DFT results

| crystal | space group | system | expt. | method | remark | result |
|---|---|---|---|---|---|---|
| P4O4Te2 | I-4 | - | - | r2SCAN+rVV10 | - | ΔE_f -0.89 eV atom⁻¹ |
| Zn3(PO4)2 | P-1 | - | Zn3(PO4)2 (phase not stated): density 3.83 g/cm³ | r2SCAN meta-GGA | - | density 4.41 g cm⁻³; decomposition energy (negative if stable) 14 meV per atom; atomization energy per atom 4.73 eV atom⁻¹ |
| hexagonal Ca3AlAs3 | P63/m | - | - | r2SCAN meta-GGA | - | shear modulus G 25 GPa; Young's modulus 62 GPa |
| rhombohedral CoTeO3 | R-3 | - | - | r2SCAN+U+rVV10 | - | max. atomic moment 2.60 μB; μ_0M_s 0.00 T; energetic preference for ferromagnetism over the lowest-lying alternative ordering -5.9 meV per magnetic atom |
| tetragonal CuBeO2 | P42/mmc | element: Cu | - | PBEsol+U+V (U and V by linear response) | - | largest atomic magnetic moment from PBEsol+U+V 0.66 μB |
| Mn4Si | Pm-3m | - | - | r2SCAN meta-GGA | - | bulk elastic modulus 51 GPa |
| monoclinic NiAs2S4 | C2/m | - | - | r2SCAN+rVV10 | - | density 3.83 g cm⁻³; decomposition energy (negative if stable) 45 meV per atom; atomization energy per atom 3.58 eV atom⁻¹ |
| hexagonal Be4SiN4 | P63mc | (0001) facet | - | r2SCAN meta-GGA | may be polar | surface energy per unit area 2.29 J/m2 |
| trigonal Hf8N7 | P-3m1 | - | - | r2SCAN meta-GGA | - | ΔE_f -1.74 eV atom⁻¹ |
| pyrochlore Mn2Sc2O7 | - | - | - | HSE06 hybrid DFT | - | atomic volume 9.9 A^3/atom |
| tetragonal VCu2Zn | P4/mmm | - | - | r2SCAN meta-GGA | - | atomic volume 12.4 A^3/atom |
| orthorhombic Sr2RhO5 | Pna21 | (1 2 0) facet | - | r2SCAN meta-GGA | may be polar | surface energy per unit area 0.75 J/m2 |
| orthorhombic BaVSe4 | Pna21 | - | - | r2SCAN meta-GGA | - | ΔE_f -1.24 eV atom⁻¹ |
| monoclinic Gd2MgO4 | P21/m | - | - | r2SCAN meta-GGA | - | computed band gap E_g 3.84 eV |
| Zr3MoN5 | P21/m | - | - | r2SCAN meta-GGA | - | magnetic moment per atom 0.00 μ_B/atom |
| trigonal BaCo2N2 | P-3m1 | - | - | r2SCAN meta-GGA | - | ΔE_f -0.06 eV atom⁻¹ |